DFT results

| crystal | symmetry | case | theory | remark | result |
|---|---|---|---|---|---|
| Zr₃S₃Se₂Te | P3m1 | - | rev-vdW-DF2 | - | density of states within about 0.2 eV of the Fermi level 0.549 states/eV per atom |
| MnFe₁₄Co | Cmmm | uniaxial [100] strain of +0.5% | DFT-PBEsol | - | longest distance from Mn to its first shell of neighbours 2.416 Å; mean transverse strain -0.169 % |
| SrPbIn2Al2Te8 | P422 | - | hybrid DFT (HSE06) | - | calculated smallest direct gap 1.650 eV; hole mass (harmonic mean over directions) 0.575 m_e |
| VSeS | Pm | - | HSE06+D3(BJ) | - | largest spin moment on one atom 1.287 μB |
| U₂Ni₂In | P4/mbm | biaxial ε_∥ = +2.4%, (001) plane | DFT (r2SCAN) | - | net moment 0.67 μB/atom |
| Hf₂VS₆ | R-3 | under an applied pressure of 3 GPa | vdW-DF2 | doubtful | density of states within about 0.2 eV of the Fermi level 0.500 states/eV per atom |
| Pb₂STe | C2/m | - | r2SCAN0 | - | calculated band gap 1.76 eV |
| HfTa | Pm-3m | biaxial ε_∥ = -0.75%, (001) plane | HSEsol | - | volume 19.6 Å³/atom |
| BaMgSeSO8 | R3 | - | DFT-PBEsol | - | volume 13.1 Å³/atom |
| InGa₄AlAs₆ | Pmm2 | - | DFT (r2SCAN) | - | energy of formation -0.46 eV/atom |
| Sr₄MgZnSb₄ | Cm | - | GW (G₀W₀@PBEsol) | - | calculated band gap 1.21 eV |
| ZnLi2SiTe4 | I-42m | - | hybrid DFT (HSE06) | - | calculated smallest direct gap 1.798 eV |